cleavage of the Ge-Ge linkage in the Ge cluster model GeH(GeH$_{3}$)$_{2}$-GeH$_{3}$ by aqueous HF together with H$_{3}$O⁺, +3 explicit H2O, [etchant] = 1 mol/L, preassociated, dissociative | ωB97M-V/SMD//B3LYP-D4 (remark: this method missed its lab check) | Gibbs energy of the first transition state relative to the separated reactants (Ge-Ge breaks and 2 H transfers, 25 °C): 173.4 kJ/mol | ΔG of INT relative to isolated reactants at 25 °C (bond broken, vacated site empty): 120.7 kJ/mol | product-complex free energy at 25 °C, referenced to the free reactants: 29.6 kJ/mol
aqueous cleavage of the Ge-Ge bond of GeH2-Ge on an edge of a ten-atom cage cut from germanium and capped with H, as on a (100) face (a cluster model of germanium) by water, pure water, 3 explicit water molecules added, direct reaction, no adduct formed | LC-ωPBE-D3(BJ)/SMD//B3LYP-D4 (remark: this method missed its lab check; no saddle was found, so a constrained structure stands in for it) | G$_{TS1}$ − ΣG(isolated reactants) at 25 °C (forming Ge–O and breaking Ge–Ge with H transfer): 189.1 kJ/mol